DFT results

Task: estimate the r²SCAN with HSE06 band edges result for a vacancy on the O sublattice (V_O) in monoclinic calcium metaphosphate in Cc, No. 9 (site 4a at 0.16 0.22 0.65) (remark: further charges may be stable).
Answer: transition level above valence band (+2/0) 2.88 eV and transition level below conduction band (+2/0) 4.81 eV